DFT results

amorphous In-Ga oxide (In:Ga = 1:2), O atom (bonded to 1 In and 2 Ga; 3.46 Å from the defect) at interstitial H (charge -1; as H on metal; nearest metals Ga at 1.5 Å, Ga at 2.8 Å, Ga at 3.0 Å, Ga at 3.3 Å and In at 3.4 Å) by r²SCAN (remark: such values missed their lab check; a learned potential made the glass; usually not the lowest form at this charge) => ¹⁷O C_Q 4.70 MHz, quadrupolar asymmetry parameter ηQ 0.81